First-principles data

HSE06 run on cubic ordered ZnSe0.25S0.75 (space group P-43m, #215), Sb_Zn defect, an ordered alloy, with the pure elements as reservoirs (remark: not checked against measurements) finished: formation energy with Fermi level in mid gap = 3.27 eV, most stable charge with Fermi level in mid gap = 1 e, formation energy with Fermi level at valence band top (charge +3) = 1.23 eV, formation energy with Fermi level at valence band top (charge +2) = 1.37 eV, formation energy with Fermi level at valence band top (charge +1) = 1.75 eV, formation energy with Fermi level at valence band top (charge 0) = 3.87 eV
HSE06 run on cubic ordered AlSb0.75As0.25 (space group P-43m, #215), Na_i defect, an ordered alloy, with the pure elements as reservoirs (remark: a lower state may be missing; not checked against measurements) finished: formation energy with Fermi level in mid gap = 0.10 eV, most stable charge with Fermi level in mid gap = 1 e, formation energy with Fermi level at valence band top (charge +1) = -0.61 eV